Simulation summary

Ge (germanium), interstitial F atom paired with an interstitial O atom, at the measured lattice, charge -1, atom: O with 2 Ge at 1.79 to 1.80 Å, part of the defect / DFT-r2SCAN / Bader charge of O (ground state): -1.20 e
Ru(0001) slab with an ordered (2×2) overlayer of O adatoms in threefold hcp positions (¼ monolayer), surface O atom (bonded to Ru, and to P of the adsorbate; 0.9 Å above the adsorbate-free surface's top heavy atom) beside reacted PCl3 (split into ClP (on O and Ru) and 2 × Cl (on Ru)), coverage 0.99 × 10¹⁴ cm⁻² / r²SCAN on r²SCAN+rVV10 geometries (remark: other products may be lower) / Bader charge of O (ground state): -1.29 e / Bader charge of O (with the core hole, counting its charge): -0.85 e